## interstitial H near the Al2O3/In-terminated InAs(001) interface, 2.1 Å into the InAs from interface 2, the lower cation-terminated (001) face of InAs against Al2O3, bonded to 1 As at charge +1, bonded to 1 In at charge -1
HSE06 results
remark: one site in one model; one charge is only metastable; includes a wider rearrangement of the stack; not converged with the cell's size; this method missed its lab check; includes rebonding
ΔQ (+1/-1): 14.3 amu^½ Å

## ZnSe, H_i defect, net spin 1 μB at charge 0 and 0 μB at charge -1
DD-r2SCAN results
remark: one charge is never the lowest (negative U)
ΔQ (0/-1): 8.03 amu^½ Å
largest single-atom relaxation between charge states 0 and -1: 0.61 angstrom

## wurtzite GaN in P63mc, Ca on Ga's site next to a vacancy of Ga, net spin 2 μB at charge -2 and 1 μB at charge -3
DD-r2SCAN results
remark: one charge is never the lowest (negative U); the pair isn't bound at some charges
ΔQ (-2/-3): 1.71 amu^½ Å
largest single-atom relaxation between charge states -2 and -3: 0.11 angstrom

## alpha-quartz SiO2 in P3_221, C_O–V_O pair, net spin 0 μB at charge +2 and 1 μB at charge +1
DD-r2SCAN results
remark: an unsure charge correction
ΔQ (+2/+1): 2.35 amu^½ Å
largest single-atom relaxation between charge states +2 and +1: 0.24 angstrom

## wurtzite ZnO in P63mc, Os on Zn's site, net spin 1 μB at charge +3 and 0 μB at charge +2
r2SCAN results
ΔQ (+3/+2): 2.26 amu^½ Å
largest single-atom relaxation between charge states +3 and +2: 0.13 angstrom

## monoclinic HfO2, W_Hf–H_i pair, net spin 1 μB at charge -2 and 0 μB at charge -3
HISS results
ΔQ (-2/-3): 2.59 amu^½ Å
largest single-atom relaxation between charge states -2 and -3: 0.19 angstrom

## beta-Si3N4, Ge_Si–H_i pair, net spin 0 μB at charge +1 and 1 μB at charge 0
HISS results
remark: it has rearranged away from the named sites; one charge is never the lowest (negative U)
ΔQ (+1/0): 11.19 amu^½ Å
largest single-atom relaxation between charge states +1 and 0: 1.33 angstrom

## C in Fd-3m, Co_C defect, net spin 1 μB at charge 0 and 2 μB at charge -1
HSE06 results
ΔQ (0/-1): 0.86 amu^½ Å
largest single-atom relaxation between charge states 0 and -1: 0.09 angstrom

## Si2N2O in Cmc2_1, Cr_Si defect, net spin 3 μB at charge -1 and 4 μB at charge -2
HSE06 results
ΔQ (-1/-2): 1.68 amu^½ Å
largest single-atom relaxation between charge states -1 and -2: 0.18 angstrom

## interstitial H near the interface of Al2O3 on cation-terminated In0.5Ga0.5As(001), 0.6 Å into the amorphous Al2O3 from interface 1, the upper cation-terminated (001) face of In0.5Ga0.5As against Al2O3, bonded to 1 O at charge +1, bonded to 1 O at charge -1
HSE06 results
remark: one site in one model; one charge is only metastable; includes a wider rearrangement of the stack; the H stays a proton, with its electrons on the stack's own atoms; this method missed its lab check; includes rebonding
ΔQ (+1/-1): 12.8 amu^½ Å

## ZrHfO4 in Pc, Mg_Hf–V_O pair, on the O site with 2 Hf + 2 Zr neighbours at a mean 2.19 Å, net spin 1 μB at charge -1 and 0 μB at charge -2, in a metastable form at charge -1
HSE06 results
ΔQ (-1/-2): 2.42 amu^½ Å
largest single-atom relaxation between charge states -1 and -2: 0.11 angstrom

## ZnGaInO4 in P2/m, Al_Ga–O_i pair, with its cations ordered, net spin 0 μB at charge +2 and 1 μB at charge +1
DD-r2SCAN results
ΔQ (+2/+1): 9.02 amu^½ Å
largest single-atom relaxation between charge states +2 and +1: 0.90 angstrom

## hexagonal La2O3, Ti_La defect, net spin 0 μB at charge +1 and 1 μB at charge 0
HSE06 results
ΔQ (+1/0): 2.69 amu^½ Å
largest single-atom relaxation between charge states +1 and 0: 0.16 angstrom

## oxygen interstitial near the heterointerface of an amorphous Al2O3 film on amorphous In3GaZn2O8, 2.7 Å into the amorphous In3GaZn2O8 from interface 1, bonded to 1 In + 1 O + 1 Zn at charge +1, bonded to 2 Ga + 1 In at charge -2
HSE06 results
remark: one site in one model; the glass itself may hold the carrier; the defect moves or rebonds away from this site; not converged with the cell's size; its depth differs with its charge; this method missed its lab check; includes rebonding
ΔQ (+1/0): 17.9 amu^½ Å

## MgO, C_O defect, net spin 0 μB at charge +4 and 1 μB at charge +3
DD-r2SCAN results
remark: it has rearranged away from the named sites; one charge is never the lowest (negative U); an unsure charge correction
ΔQ (+4/+3): 4.24 amu^½ Å
largest single-atom relaxation between charge states +4 and +3: 0.53 angstrom

## ZrSiO4 in I41/amd, vacancy of Zr, net spin 0 μB at charge 0 and 1 μB at charge -1, in a metastable form at charge -1
HISS results
remark: one charge is never the lowest (negative U)
ΔQ (0/-1): 4.90 amu^½ Å
largest single-atom relaxation between charge states 0 and -1: 0.61 angstrom

## Si, Au_Si–O_i pair, net spin 1 μB at charge 0 and 0 μB at charge -1
r2SCAN results
ΔQ (0/-1): 1.65 amu^½ Å
largest single-atom relaxation between charge states 0 and -1: 0.09 angstrom

## anatase (TiO2), N_O defect, net spin 0 μB at charge +5 and 1 μB at charge +4
HSE06 results
remark: it has rearranged away from the named sites; one charge is never the lowest (negative U)
ΔQ (+5/+4): 2.70 amu^½ Å
largest single-atom relaxation between charge states +5 and +4: 0.28 angstrom

## β-Ga2O3 in C2/m, N on O's site next to interstitial H, on the O site with 3 Ga neighbours at a mean 1.87 Å, net spin 0 μB at charge +2 and 1 μB at charge +1, in a metastable form at charge +1
HSE06 results
remark: one charge is never the lowest (negative U); the pair isn't bound at some charges
ΔQ (+2/+1): 4.19 amu^½ Å
largest single-atom relaxation between charge states +2 and +1: 0.58 angstrom

## tetragonal TiSrO3, Pt_Ti defect, net spin 0 μB at charge 0 and 1 μB at charge -1
HSE06 results
remark: depends on the cell's size; may include a distortion of the host itself
ΔQ (0/-1): 2.94 amu^½ Å
largest single-atom relaxation between charge states 0 and -1: 0.26 angstrom

## O interstitial near the amorphous HfO2/monolayer MoS2 interface, 0.1 Å into the monolayer MoS2 from interface 1, bonded to 1 S at charge 0, bonded to 1 H + 1 Hf at charge -2
HSE06+D3(BJ) results
remark: one site in one model; the defect moves or rebonds away from this site; this method missed its lab check; includes rebonding
ΔQ (0/-2): 9.3 amu^½ Å

## O vacancy near the SiO2/Si0.75Ge0.25(110) interface, with Si0.75Ge0.25 strained to Si, 2.4 Å into the amorphous SiO2 from interface 1, at a site bonded to 2 Si
HSE06 results
remark: one site in one model; a metastable level; not converged with the cell's size; this method missed its lab check; includes rebonding
ΔQ (+2/+1): 10.8 amu^½ Å

## baddeleyite (ZrO2), Se_O defect, on the O site with 4 Zr neighbours at a mean 2.21 Å, net spin 1 μB at charge +5 and 0 μB at charge +4
HISS results
remark: it has rearranged away from the named sites; one charge is never the lowest (negative U); an unsure charge correction
ΔQ (+5/+4): 2.42 amu^½ Å
largest single-atom relaxation between charge states +5 and +4: 0.17 angstrom

## AlAs, Ti_Al defect, net spin 1 μB at charge 0 and 2 μB at charge -1
r2SCAN results
ΔQ (0/-1): 1.07 amu^½ Å
largest single-atom relaxation between charge states 0 and -1: 0.04 angstrom